DFT results

pristine TiN(100), surface Ti atom (bonded to 5 N, and to C of the adsorbate; 0.1 Å below the adsorbate-free surface's top heavy atom) beside intact adsorbed GaEt3, surface coverage 0.86 nm⁻² by RPBE ΔSCF on r2SCAN+rVV10 geometries (remark: its lab check passed, but had no case like this; its calibration, in a metal, may not carry over) -> binding energy E_b of the titanium 2p3/2 level with respect to the Fermi energy after calibration to one experimental line 454.81 eV
Ti(0001) (clean surface), surface Ti atom (bonded to 9 Ti; level with the surface's top heavy atom; one of 16 alike) by r2SCAN ΔSCF on r2SCAN+rVV10 geometries (remark: its lab check passed, but had no case like this) -> binding energy E_b of the titanium 2p3/2 level with respect to the Fermi energy after calibration to one experimental line 453.67 eV, binding energy offset of the titanium 2p3/2 photoemission peak from the substrate's own peak -0.06 eV, initial-state contribution to the Ti 2p3/2 core-level shift relative to the substrate peak 0.13 eV, Ti 2p3/2 XPS shift due to final-state effects, measured from the substrate's own peak -0.19 eV
pristine C54 TiSi2(001), surface Ti atom (bonded to 8 Si, and to Cl and Mo of the adsorbate; level with the adsorbate-free surface's top heavy atom) beside intact adsorbed MoO2Cl2, surface coverage 0.64 nm⁻² by RPBE ΔSCF on r2SCAN+rVV10 geometries (remark: its lab check passed, but had no case like this; the thin slab distorts; the surface is metastable, as it has a lower form; partly dissociated, with a bond stretched by over 18%; its calibration, in a metal, may not carry over; at best metastable, as a reacted form is lower) -> binding energy E_b of the titanium 2p3/2 level with respect to the Fermi energy after calibration to one experimental line 453.97 eV
O-enriched TiN(001)/monoclinic HfO2(010)/TiN(001) heterostructure (O excess of 3.7 nm⁻²), Ti atom (bonded to 1 H at 1.92 Å and 5 N at 1.99 to 2.16 Å; bonded to the added H; 2.1 Å into the electrode from the electrode's outer plane) at interstitial H (2.7 Å into the electrode from the electrode's outer plane) in a stack by r2SCAN ΔSCF (remark: atoms' shifts narrowly missed their lab check; one small model of the interface) -> binding energy of the titanium 2p3/2 core level from the Fermi energy, calibrated using one experimental line 454.87 eV, ΔBE of Ti 2p (reference: mean line inside the electrode, defect absent) -0.09 eV
amorphous ZrO2 sandwiched between TiN(001) electrodes, Ti atom (bonded to 5 N at 2.04 to 2.14 Å; in the electrode's outer plane) in a stack by PBEsol ΔSCF on r2SCAN geometries (remark: atoms' shifts narrowly missed their lab check; one small model of the interface; the stack has a lower, rebuilt form) -> binding energy of the titanium 2p3/2 core level from the Fermi energy, calibrated using one experimental line 455.42 eV, XPS binding-energy shift of Ti 2p referenced to the average line in the electrode's interior -0.15 eV, initial-state Ti 2p binding-energy shift with respect to the average line position in the electrode interior -0.21 eV, final-state (screening) contribution to the Ti 2p binding-energy shift, referenced to the electrode-interior average 0.06 eV
o-Hf0.5Zr0.5O2 layer with TiN(111) contacts on both sides and a surplus of 5.6 O atoms per nm², Ti atom (bonded to 3 N at 2.06 to 2.14 Å, 1 C at 2.08 Å and 2 O at 2.14 to 2.23 Å; bonded to the added C; in the electrode's outer plane that the polarization points towards) at interstitial C (1.4 Å outside the electrode's outer plane that the polarization points towards) in a stack by r2SCAN ΔSCF (remark: atoms' shifts narrowly missed their lab check; one small model of the interface; the oxide has a head-to-head domain wall; includes a wider rearrangement of the stack) -> binding energy of the titanium 2p3/2 core level from the Fermi energy, calibrated using one experimental line 454.81 eV, ΔBE of Ti 2p (reference: mean line inside the electrode, defect absent) -0.34 eV
amorphous Al2O3 sandwiched between TiN(001) electrodes, Ti atom (bonded to 6 N at 2.09 to 2.12 Å; 4.2 Å into the electrode from the electrode's outer plane) in a stack by PBEsol ΔSCF on r2SCAN geometries (remark: atoms' shifts narrowly missed their lab check; one small model of the interface; the stack has a lower, rebuilt form) -> binding energy of the titanium 2p3/2 core level from the Fermi energy, calibrated using one experimental line 455.61 eV, XPS binding-energy shift of Ti 2p referenced to the average line in the electrode's interior 0.00 eV, initial-state Ti 2p binding-energy shift with respect to the average line position in the electrode interior 0.00 eV, final-state (screening) contribution to the Ti 2p binding-energy shift, referenced to the electrode-interior average 0.00 eV
Ir(111)-(2×2)-O (θ = 1/4, fcc sites), Ti atom (bonded to 4 N, and to O of the surface) of intact adsorbed Ti(NMe2)4, surface coverage 0.98 nm⁻² by r2SCAN ΔSCF on r2SCAN+rVV10 geometries (remark: its lab check passed, but had no case like this; partly dissociated, with a bond stretched by over 18%; its calibration, in a metal, may not carry over; less sure for a transition metal in a compound) -> binding energy E_b of the titanium 2p3/2 level with respect to the Fermi energy after calibration to one experimental line 455.29 eV